- V6MnIn in Pm-3: HSE DOS near E_F (about ±0.4 eV) 0.684 states/eV per atom
- Ba3NbSn2O9 in P-3m1: HSE DOS near E_F (about ±0.4 eV) 0.133 states/eV per atom
- InGa4As4Sb in Imm2, (100)-oriented surface, 8.3 Å thin film: HSE conduction band minimum below the vacuum level 3.78 eV
- AlB2-type tantalum diboride, (10-11)-oriented surface, 4.1 Å thin film: HISS theoretical energy band gap 0.00 eV; vs observed: bulk TaB2 (P6/mmm): band gap = 0 eV (metallic, no gap)